Task: estimate the r2SCAN meta-GGA result for oxygen in an interstitial position (O<sub>i</sub>) in diniobium nitride (space group P-31m) (most stable site, O next to 6 Nb and 2 N, O taken from O2 gas) (remark: not checked against measurements).
Answer: solution energy without ZPE correction -2.69 eV and zero-point-corrected energy of solution ΔE<sub>sol</sub> -2.66 eV

Q: What does r2SCAN+rVV10 on rescaled r2SCAN geometries give for I bound to the Si vacancy in ruthenium monosilicide (space group Pm-3m) (I next to 8 Ru and 6 Si, including the vacancy's formation, I taken from HI with release of H2, removed Si referred to the pure element) (remark: not checked against measurements)?
A: The solution energy without ZPE correction is 6.34 eV and the solution energy E<sub>sol</sub> with r²SCAN ZPE is 6.36 eV.

Task: estimate the r2SCAN meta-GGA result for beryllium incorporated on the aluminum sublattice (Be<sub>Al</sub>) in AlOs (space group Pm-3m) (remark: not checked against measurements).
Answer: heat of solution of beryllium (references: bulk Be and bulk Al) 1.27 eV

Q: What does optB86b-vdW on r2SCAN geometries give for antimony incorporated on the silicon sublattice (Sb<sub>Si</sub>) in trimolybdenum silicide (space group Pm-3n) (rich limits set by the pure elements or spontaneous vacancies, ignoring other compounds) (remark: not checked against measurements)?
A: The dissolution energy of Sb from bulk Sb (Mo-rich) is 0.68 eV and the dissolution energy of Sb from bulk Sb (Si-rich) is 1.90 eV.

Task: estimate the RPBE on r2SCAN geometries result for platinum incorporated on the nickel sublattice (Pt<sub>Ni</sub>) in nickel disilicide (space group Fm-3m) (remark: not checked against measurements).
Answer: heat of solution of platinum (references: bulk Pt and bulk Ni) -0.05 eV

Q: What does r2SCAN meta-GGA give for antimony incorporated on the silicon sublattice (Sb<sub>Si</sub>) in tungsten disilicide (space group I4/mmm) (rich limits set by the pure elements or spontaneous vacancies, ignoring other compounds) (remark: not checked against measurements; may not be converged with the cell's size)?
A: The dissolution energy of Sb from bulk Sb (W-rich) is 2.29 eV and the dissolution energy of Sb from bulk Sb (Si-rich) is 2.76 eV.

Task: estimate the r2SCAN meta-GGA result for a single Ir impurity in porous organosilicate glass (SiCOH) with methyl groups numbering two-thirds of the Si atoms (charge 0, mean over cells' lowest sites) (remark: not checked against measurements; the glass is a bond-switching model).
Answer: insertion energy relative to bulk Ir 4.05 eV and E<sub>sol</sub> vs. isolated Ir atom -3.06 eV

Task: estimate the PBEsol on r2SCAN geometries result for tantalum incorporated on the aluminum sublattice (Ta<sub>Al</sub>) in rhodium aluminide (space group Pm-3m) (remark: not checked against measurements; may not be converged with the cell's size).
Answer: heat of solution of tantalum (references: bulk Ta and bulk Al) 1.88 eV

Q: What does r2SCAN meta-GGA give for amorphous Si<sub>2</sub>N<sub>2</sub>O with one added Rh atom (charge +1, Fermi level at mid-gap, mean over cells' lowest sites) (remark: not checked against measurements; a learned potential made the glass; the guest binds to a flaw of the glass in some cells)?
A: The insertion energy relative to bulk Rh is 3.06 eV and the E<sub>sol</sub> vs. isolated Rh atom is -2.35 eV.

Task: estimate the RPBE on r2SCAN geometries result for substitutional Zn on the B site in zirconium boride (space group No. 191) (remark: not checked against measurements; may not be converged with the cell's size).
Answer: heat of solution of zinc (references: bulk Zn and bulk B) 2.97 eV

Task: estimate the PBEsol on r2SCAN geometries result for amorphous HfAl<sub>2</sub>O<sub>5</sub> with one added K atom (charge +1, Fermi level at mid-gap, mean over cells' lowest sites) (remark: not checked against measurements; a learned potential made the glass; the glass settled further in some cells).
Answer: insertion energy relative to bulk K -1.19 eV and E<sub>sol</sub> vs. isolated K atom -2.12 eV

Task: estimate the PBEsol on r2SCAN geometries result for rhodium incorporated on the nitrogen sublattice (Rh<sub>N</sub>) in tungsten mononitride (space group Pm-3m) (remark: not checked against measurements).
Answer: E<sub>sol</sub>(Rh) vs. bulk Rh and N<sub>2</sub> 3.82 eV